First-principles data

| formula | symmetry | system | theory | remark | result |
|---|---|---|---|---|---|
| the reaction CH2N* → CH2* + N* on Al-terminated NiAl(100) | - | - | r2SCAN+rVV10//rev-vdW-DF2 | the same calculation in rev-vdW-DF2 missed its lab check | E_a from the adsorbed reactant 1.34 eV |
| hydroxylated MgO(111), with 13.1 bridging OH per nm² | - | recoil ejection of Mg from the surface, kick along the outward normal to the Mg atom, which has 6 Mg-O bonds to the surface and lies 2.02 Å below the highest atom, 0.91 nm² cell at 0 K, one trajectory after a recoil of 22.13 eV | r2SCAN molecular dynamics | - | local magnetic moment in the atomic spheres of the Mg at 4.12 fs 0.00 μ_B; local magnetic moment in the atomic spheres of the Mg at 8.49 fs 0.00 μ_B; local magnetic moment in the atomic spheres of the Mg at 12.36 fs 0.00 μ_B; local magnetic moment in the atomic spheres of the Mg at 17.23 fs 0.00 μ_B; local magnetic moment in the atomic spheres of the Mg at 21.49 fs 0.00 μ_B; local magnetic moment in the atomic spheres of the Mg at 27.23 fs 0.00 μ_B |
| amorphous Ga-Zn-O with Ga:Zn = 2:1 | - | O atom (bonded to 2 Ga and 1 Zn; 3.89 Å from the defect) at interstitial H (charge +1; as a hydroxyl; nearest metals Ga at 2.3 Å, Ga at 2.4 Å, Ga at 2.6 Å, Zn at 2.6 Å and Zn at 3.0 Å) | r²SCAN | such values missed their lab check; a learned potential made the glass | ¹⁷O QCC (C_Q) 5.71 MHz; EFG asymmetry parameter η 0.41 |
| gas-phase abstraction Co(Me-amd)2 + CH3 → Co(CH3NC(CH3)NCH2)(Me-amd) + CH4 | - | Me-amd: N,N'-dimethylacetamidinate | transition-state theory with Eckart tunneling on PBE0-D3(BJ)//ωB97X-D3(BJ) | not checked against measurements | decadic logarithm of the reaction rate constant in cm³ per molecule per second at 100 °C in the high-pressure limit -19.3; decadic logarithm of the reaction rate constant in cm³ per molecule per second at 200 °C in the high-pressure limit -18.2; decadic logarithm of the reaction rate constant in cm³ per molecule per second at 300 °C in the high-pressure limit -17.4; decadic logarithm of the reaction rate constant in cm³ per molecule per second at 400 °C in the high-pressure limit -16.8 |
| bare Ge(111), with adatoms and rest atoms (2×2) | - | etch step Cl2(g) → 2 Cl (each on 1 Ge) (Cl2 breaking its Cl-Cl bond), 1.66 nm² cell | rev-vdW-DF2//r2SCAN+rVV10 | not checked against measurements | energy change on forming the product from the separated reactants -3.65 eV |
| V_O with NH added, near the amorphous Al₂O₃/amorphous SiO₂ interface | - | 0.6 Å into the amorphous Al2O3 from interface 1 | HSE06 | one site in one model; not checked against measurements | ΔE_pass vs. gas-phase N₂ and H₂ molecules, negative if exothermic, E_F at the mid-gap of a-Al₂O₃ -2.47 eV; NH₃ passivation energy with H₂ as by-product, negative when exothermic, Fermi level mid-gap in amorphous Al₂O₃ -1.36 eV |
| ordered Mg₀.₇₅Cd₀.₂₅Te | P4̄3m | aluminum interstitial defect (Alᵢ), an ordered alloy | HSE06 | - | nearest-neighbour Al–Te distance, charge state +3 2.63 angstrom; nearest-neighbour Al–Cd distance, charge state -1 2.53 angstrom |
| Mo at the Σ9 (221)[1-10] symmetric tilt grain boundary in fcc Rh | - | substituting for Rh, 2.31 solute atoms per nm² | PBEsol + Landauer transport | the same calculation in r2SCAN missed its lab check on pure metals' clean boundaries; may not be converged | excess specific resistance relative to the clean boundary 0.096 fΩ m²; area-normalized resistance 0.503 fΩ m²; mean electron reflectivity 53.0 %; ballistic Landauer conductance per unit area 1.054 ×10¹⁵ S/m² |
| non-crystalline HfO₂ layer over a non-crystalline In₃GaZn₂O₈ underlayer | - | O atom (bonded to 3 In at 2.16 to 2.39 Å and 1 Hf at 2.19 Å; 4.6 Å from the defect's centre; 1.1 Å into the amorphous In3GaZn2O8 from the interface) at an O vacancy (charge 0; 0.5 Å into the amorphous In3GaZn2O8 from the interface) in a stack | r2SCAN ΔSCF on HSE06 geometries | atoms' shifts narrowly missed their lab check; one small model of the interface | O 1s core-level shift (CLS) referenced to the same atom in the defect-free cell 0.08 eV |
| α-quartz O₂Si | P3₂21 | aluminum-on-silicon substitution complexed with a zirconium-on-silicon substitution (Al(Si)–Zr(Si)), charge 0, C1 symmetry | r²SCAN | - | mean Al–O distance (defect Al to 3 O neighbours) 1.721 angstrom; total spin moment m_spin 1 μ_B |
| diamond (C) | - | magnesium at a substitutional site complexed with sulfur at a substitutional site (Mg(C)–S(C)), charge -1, spin 1/2, about Cs symmetry, nucleus: C with 3 C at 1.50 to 1.52 Å and 1 S at 1.84 Å, 1.84 Å from the atom with the most spin | PBEsol on HSE06 geometries | this charge is never the stable one; probably depends on the cell's size | isotropic ¹³C hyperfine coupling constant 130 MHz; dipolar part of the ¹³C hyperfine interaction, (A∥ − A_iso)/2 11.3 MHz; local spin population from Voronoi analysis 0.109 electrons |
| inward migration of chlorine at the Co/Si-terminated (110) surface of CoSi₂ | - | 1.2 Cl atoms/nm², from its most stable site on the surface to that up to 2.15 Å deep | RPBE + harmonic transition-state theory on rescaled rev-vdW-DF2 geometries and vibrations | not checked against measurements; a lower route may have been missed; the saddle leads to a state with a displaced host atom | log₁₀ rate constant (s⁻¹) at 200 °C -56.6; log₁₀ rate constant (s⁻¹) at 300 °C -44.6; log₁₀ rate constant (s⁻¹) at 400 °C -36.1 |